C (Fd-3m), Si on C's site next to a vacancy of C, charge +1, spin 1/2, about C2h symmetry, nucleus: C with 4 C at 1.53 to 1.54 Å, 4.44 Å from the atom with the most spin, mean of 4 alike by r2SCAN on HSE06 geometries (remark: in a test radical the isotropic part was over 25% off the all-electron value) -> ¹³C Fermi contact term a 3.23 MHz, dipolar part of the ¹³C hyperfine interaction, (A∥ − A_iso)/2 0.92 MHz
4H-CSi, Mg dopant on a Si site complexed with an Al dopant on a Si site, 4H polytype, charge 0, spin 3/2, on the hexagonal site of Si and the quasi-cubic site of Si, about Cs symmetry, nucleus: C with 3 Si at 1.86 Å and 1 Mg at 2.13 Å, 3.42 Å from the atom with the most spin, mean of 2 alike by r2SCAN on HSE06 geometries (remark: in a test radical the isotropic part was over 25% off the all-electron value) -> ¹³C Fermi contact term a 19.9 MHz, dipolar part of the ¹³C hyperfine interaction, (A∥ − A_iso)/2 12.6 MHz